Calculated properties

Calculations on In3PAsSb [Cm] with PET-MAD-S 1.6 (machine-learned potential) (remark: without LO-TO splitting) yield a highest zone-center phonon of 303 cm-1.

With PET-OMat-S (machine-learned potential), we obtain for Hf2ZrTi2N5 [Imm2] (remark: without LO-TO splitting) a highest zone-center phonon of 548 cm-1.

With PET-MAD-S 1.6 (machine-learned potential), we obtain for Y2Sc3N5 [Immm] (remark: without LO-TO splitting) a highest zone-center phonon of 624 cm-1.

With PBE, we obtain for HgGeSe2 [Pmn21] (remark: doubtful: it relaxed to a cell whose proportions differ from the given one's by over 8%; without LO-TO splitting) a highest zone-center phonon of 251 cm-1.